Computed values

With DFT-HSE06, we obtain for Ti$_{8}$Si (I4/mmm) a density of states within about 0.2 eV of the Fermi level of 0.820 states/eV per atom. With HSE12s, we obtain for Co$_{3}$PdSiGe$_{3}$ (Cm) a density of states within about 0.2 eV of the Fermi level of 0.222 states/eV per atom. With DFT (LDA), we obtain for the (010) PdMo$_{2}$Hf$_{3}$ surface (Cmmm) (13.7 Å film) a density of states within about 0.2 eV of the Fermi level of 1.026 states/eV per atom. Calculations on Al$_{2}$Ni$_{2}$CoTi (Cmmm) with DFT-HSE06 yield a density of states within about 0.2 eV of the Fermi level of 0.344 states/eV per atom. Calculations on a (111) slab of Ga$_{2}$Au (about 10 Å thick) with DFT-PBEsol yield a density of states within about 0.2 eV of the Fermi level of 0.423 states/eV per atom. With DFT-PBEsol, we obtain for the (100) Ag$_{5}$Pt$_{7}$ surface (P2/m) (17.8 Å film) a density of states within about 0.2 eV of the Fermi level of 0.935 states/eV per atom. Calculations on the (110) Co$_{2}$HfSc surface (P4/mmm) (8.8 Å film) with DFT-HSE06 yield a density of states within about 0.2 eV of the Fermi level of 0.360 states/eV per atom, a spin polarisation near the Fermi level of 22.76 % and a largest spin moment on one atom of 1.656 μB. With DFT-PBEsol, we obtain for the (100) surface of VNi3 (Pmmn) (8.1 Å film) a density of states within about 0.2 eV of the Fermi level of 0.900 states/eV per atom. Calculations on the (110) surface of BaCaZn (P4/mmm) (5.5 Å film) with DFT (LDA) (remark: doubtful) yield a density of states within about 0.2 eV of the Fermi level of 0.894 states/eV per atom. With DFT-r2SCAN, we obtain for CuPtNb (P-6m2) a density of states within about 0.2 eV of the Fermi level of 0.656 states/eV per atom and a mean Fermi velocity of 5.162 10⁵ m/s. With DFT-PBEsol, we obtain for Ba2AuSe (Pmmn) a density of states within about 0.2 eV of the Fermi level of 0.505 states/eV per atom, a shear modulus (Hill average) of 15.31 GPa, a Young's modulus (Hill average) of 39.88 GPa, a Poisson's ratio (Hill average) of 0.303, a longitudinal speed of sound in a polycrystal of 2.884 km/s and a transverse speed of sound in a polycrystal of 1.534 km/s. Calculations on the (101) ScY$_{4}$S$_{4}$ surface (I4/m) (9.1 Å film) with vdW-DF-cx yield a density of states within about 0.2 eV of the Fermi level of 0.717 states/eV per atom. Calculations on the (100) Ag$_{4}$AuPd surface (C2/m) (8.5 Å film) with DFT-PBEsol yield a density of states within about 0.2 eV of the Fermi level of 0.315 states/eV per atom. With v2-sregTM, we obtain for a (11-20) slab of PdPt$_{2}$Te$_{6}$ (about 10 Å thick ({10-10} on the underlying hexagonal axes), with Se for the outermost Te) a density of states within about 0.2 eV of the Fermi level of 0.467 states/eV per atom. Calculations on the (100) surface of HfIrGe (Pnma) (12.9 Å film) with DFT-HSE06 yield a density of states within about 0.2 eV of the Fermi level of 0.242 states/eV per atom. With DFT-r2SCAN, we obtain for the (110) Au$_{4}$Nb surface (I4/m) (9.0 Å film) a density of states within about 0.2 eV of the Fermi level of 0.586 states/eV per atom.